First-principles data

r2SCAN+rVV10 predicts that Bi₃InTe₆ (R3m, no. 160) has a density of 7.31 g/cm³, an energy above competing phases of 12 meV/atom and a cohesive energy of 2.80 eV/atom. When MoN (phase not stated) is measured, the density is 9180 kg/m³. DFT-r2SCAN gives B1-MoN (no spin) a density of 9.04 g/cm³, a cohesive energy of 5.29 eV/atom and a states at Fermi level of 0.854 per eV per atom.